{"formula": "Sc6PdBi2", "sg": "P-62m", "xc": "r2SCAN", "shear modulus [GPa]": 39.6, "Young's modulus [GPa]": 101, "Poisson ratio": 0.27, "density [g/cm³]": 6.23, "hydrostatic bulk modulus [GPa]": 72.4, "universal anisotropy index": 0.22}
{"formula": "orthorhombic VMn3Ir4", "sg": "Pmmm, no. 47", "xc": "r2SCAN", "shear modulus [GPa]": 126, "Young's modulus [GPa]": 320, "Poisson ratio": 0.27, "density [g/cm³]": 15, "hydrostatic bulk modulus [GPa]": 233, "universal anisotropy index": 0.68}